Computed values

| formula | symmetry | method | result |
|---|---|---|---|
| Sn3Mn3Te2O16 | #8 | r2SCAN+U | Nv at room temperature 2.4e+20 per cm³; separation of the two highest valence bands in the VBM spin channel 0.32 eV; energy distance to the opposite-spin VBM 1.18 eV |
| Cr2P3TeO12 | #9 | r2SCAN+U | mass per unit volume 3.76 g/cm3 |
| Na3Mg2IrO6 | C2/m | r²SCAN | net spin moment 0.00 μB per atom |
| EuZn2As2 | P-3m1 | r²SCAN | plasma frequency 1.05 eV; root mean square (RMS) electron velocity on the Fermi surface 3.27 ×10⁵ m/s; ρ0 × λ 165 ×10⁻¹⁶ Ω m²; ωp,min 0.52 eV; ωp,max 1.23 eV; ρ × λ (best axis) 126 ×10⁻¹⁶ Ω m² |
| BaCrIO6 | P312 | r²SCAN | mean Cr spin magnetic moment including the spin polarization it induces 3 Bohr magnetons |
| NbLaCa2O6 | #7 | r²SCAN | B/G ratio 2.11; longitudinal sound velocity vL 6.74 km/s; sound velocity vT (shear mode) 3.63 km/s; Debye-averaged speed of sound 4.05 km/s; θD 505 K; κ_min 1.4 W/(m·K) |
| HfMgSc2 | #166 | r²SCAN | magnitude of the spin contribution to the scandium magnetic moment in the presence of SOC 0.21 Bohr magnetons |
| NpMnY2O8 | #12 | r2SCAN shifted to the HSE06 gap | n(0) 2.12; high-frequency dielectric constant 4.51; n(589 nm) 2.22; Δn(λ → ∞) 0.216; birefringence (λ = 589 nm) 0.237; direct absorption onset at α = 1 μm⁻¹ 2.71 eV |
| CoCaGe2 | #63 | r²SCAN | cell volume per atom 17.5 A^3/atom |
| Ir4NiCr3 | #139 | r²SCAN | average QTAIM charge of Cr 0.99 e; average QTAIM charge of Ni 0.14 e; average QTAIM charge of Ir -0.78 e |
| C2H10MgN8O4 | P21/c | HSE | calculated minimum direct energy gap 6.71 eV; calculated band gap including spin-orbit coupling 6.70 eV |
| RuMgSb | #62 | r²SCAN | mean imaginary part of the interband dielectric function from 800 to 2500 nm 21 |
| YSeF | #194 | r²SCAN | me* (∥ ab) 0.55 mₑ; electron m* (∥ c) 0.94 mₑ |
| AuAg5Mg4 | #12 | r²SCAN | unscreened free-carrier plasma energy ħω_p 7.78 eV; minimum unscreened ħω_p over polarizations 7.59 eV; lowest volume plasmon energy Ep 7.78 eV; plasmonic quality factor −ε1/ε2 at 633 nm 1.2; opaque-surface solar absorptance α_sol 16 %; luminous transmittance T_lum for a 10 nm thin film 29 % |
| Y4SiTe2S | #10 | r2SCAN+rVV10 | D(EF) with spin-orbit interaction 0.36 per eV per atom |
| MnAmOTe2 | C2/m | r²SCAN | partial DOS of Mn 3d states at EF per eV and Mn atom 0.27; partial DOS of Am 6d states at EF per eV and Am atom 0.10; partial DOS of Am 5f states at EF per eV and Am atom 1.83; partial DOS of O 2p states at EF per eV and O atom 0.24; partial DOS of Te 5s states at EF per eV and Te atom 0.018; partial DOS of Te 5p states at EF per eV and Te atom 0.47 |